First-principles data

- lanthanum gallium selenide (LaGaSe₂) (space group P2₁), 2 GPa: PET-OMAD-S (machine-learned potential) frequency of the lowest Γ-point optical mode (negative values denote imaginary frequencies) 29.88 1/cm
- tantalum niobium antimonide (Ta₂NbSb) (space group P4₂/mmc): DFT-PBEsol frequency of the lowest Γ-point optical mode (negative values denote imaginary frequencies) 91.49 1/cm, ρph(300 K) in the ab plane 54.25 micro-ohm cm, phonon-limited electrical resistivity ρc at room temperature 47.74 micro-ohm cm, electron-phonon coupling constant λ 0.294, electron MFP at room temperature 6.421 nm
- MgCd2S3 (space group P-3m1), +4.5% biaxial strain in the (0001) plane: AM05 frequency of the lowest Γ-point optical mode (negative values denote imaginary frequencies) 53.24 1/cm, average electronic part of the relative permittivity 7.979, zero-frequency electronic refractive index (directional average) 2.825
- Ag2GeMoN4 (space group I-4): DFT-HSE06 frequency of the lowest Γ-point optical mode (negative values denote imaginary frequencies) 59.06 1/cm
- titanium nickel germanide (TiNiGe) (space group Pnma): DFT-PBEsol frequency of the lowest Γ-point optical mode (negative values denote imaginary frequencies) 111.6 1/cm
- tin indium nitride (Sn₂InN) (space group R3m): DFT-HSE06 frequency of the lowest Γ-point optical mode (negative values denote imaginary frequencies) -51.79 1/cm
- intermetallic WIr₂In (space group P4/mmm): HSE12s+SOC frequency of the lowest Γ-point optical mode (negative values denote imaginary frequencies) 102.0 1/cm
- intermetallic ZrVW₂ (space group P4/mmm): SevenNet-l3i5 (machine-learned potential) (remark: doubtful: it relaxed to a cell whose proportions differ from the given one's by over 8%) frequency of the lowest Γ-point optical mode (negative values denote imaginary frequencies) 103.7 1/cm